Formula & Symmetry & Case & Method & Remark & Result \\
\hline
ScAl$_2$B$_6$ & Pbam & - & r2SCAN meta-GGA & - & cell volume per atom 9.0 Å³/atom \\
LiTi$_4$O$_8$ & Cm & - & r2SCAN meta-GGA & the magnetic order is undecided & largest local moment 0.21 μ_B; spontaneous magnetization 0.08 T; absolute spin polarisation at the Fermi level 99 %; energetic preference for ferromagnetism over the lowest-lying alternative ordering 8 meV per magnetic atom \\
BaErAl3SiO3N4 & P63mc & - & r2SCANh & 4f moments left out & net spin moment 0.00 μ_B/atom \\
Hf$_2$TlC MAX phase & - & - & r2SCAN, from the Fermi surface & - & average unscreened plasma frequency 4.20 eV \\
CaTi(BO$_3$)$_2$ & R$\bar{3}$ & - & HSE06 hybrid DFT & - & κ$_{lat}$ (a axis, 300 K, HSE06 BTE) 9.92 W/m·K; κ$_{lat}$ along the b axis at room temperature from the phonon Boltzmann equation in HSE06 9.92 W/m·K; κ$_L$ along c at room temperature (HSE06, phonon BTE) 5.80 W/m·K; phonon MFP at 50% of cumulative κ$_L$ at room temperature from the HSE06 Boltzmann transport equation 21.9 nm; isotopically pure mean κ$_L$ at room temperature (HSE06, BTE) 8.67 W/m·K; four-phonon scattering fraction for heat-carrying phonons at room temperature (BTE, HSE06) 5.2 % \\
NdCuAl3 & I4mm & - & r2SCAN meta-GGA & - & bulk modulus K 91 GPa \\
Hg$_3$CdTe$_4$ & P$\bar{4}$3m & - & HSE06 with spin-orbit coupling & - & HSE06 band gap including spin–orbit coupling 0.00 eV; signed inversion gap at the HSE06 level (positive if normal, negative if inverted) 0.01 eV \\
Ag2CdSiTe4 & I-42m & - & r2SCAN meta-GGA & - & crystallographic density D$_x$ 5.70 g/cm³; formation energy ΔE$_{cp}$ relative to the most competing phases 5 meV/atom; cohesive energy E$_c$ 2.79 eV/atom \\
Au$_2$InGa & Pmmn & - & r2SCAN meta-GGA & - & intermediate-to-maximum principal plasma frequency ratio 0.93; solar absorptivity of a planar surface 22 %; daylight transmittance at a film thickness of 10 nm 17 %; LSPR quality factor −ε′/ε″ (λ = 633 nm) 0.76; R(633 nm) 76 %; polarised reflectance contrast ΔR at 633 nm 11 points \\
Cu2HgSiTe2Se2 & Fmm2 & - & r2SCAN meta-GGA & - & rigidity modulus 24 GPa; Young's modulus of elasticity 62 GPa \\
Sc$_3$AlB$_4$ & Pmmm & - & r2SCAN meta-GGA & - & electrical resistivity due to phonon scattering at room temperature in the direction of highest conductivity (r²SCAN plus any spin-orbit coupling correction) 10.74 μΩ·cm \\
Ti$_4$TaC$_4$ & I4/m & - & Meep, on r2SCAN & - & WGP ER (λ = 365 nm) 29.9 dB; transmission of the wire grid at 365 nm 65 % \\
CuHg$_2$InSe$_4$ & Cm & temperature: 300 & Boltzmann equation in PET-MAD, on a structure that the potential relaxed and DFT didn't & - & average phonon thermal conductivity at room temperature from Boltzmann transport with an ML potential 0.64 W/m·K; largest principal value of the lattice thermal conductivity tensor at room temperature (machine learning interatomic potential, phonon BTE) 0.79 W/m·K; lowest principal lattice thermal conductivity (LTC) at room temperature from a phonon BTE calculation with a machine learning potential (MLP) 0.51 W/m·K; lattice thermal conductivity anisotropy ratio κ$_{max}$/κ$_{min}$ at room temperature (BTE, machine-learned potential) 1.55; mean phonon thermal conductivity κ$_{ph}$ at room temperature for isotopically pure material (Boltzmann transport, machine-learned force field) 0.64 W/m·K; MLIP-predicted mean relative line width of the phonon modes at room temperature from the Peierls-Boltzmann equation 6.77 % \\
Ta$_2$Mo$_2$C$_3$ & C2/m & - & r2SCAN meta-GGA & - & formation energy per atom -0.41 eV/atom \\
K$_3$V$_3$O$_8$ & P$\bar{3}$m1 & gap: HSE06, wavelength: 589, thickness: 500 & an independent-particle absorption spectrum (r2SCAN+U, shifted to HSE06's gap) & - & computed absorption onset relative to the band gap 0.09 eV; RI at 589 nm 2.03; birefringence at 589 nm 0.008 \\
MgSn$_2$O$_3$ & Pnma & - & r2SCAN meta-GGA & - & crystallographic density D$_x$ 5.47 g/cm³; formation energy ΔE$_{cp}$ relative to the most competing phases 101 meV/atom; cohesive energy E$_c$ 4.62 eV/atom \\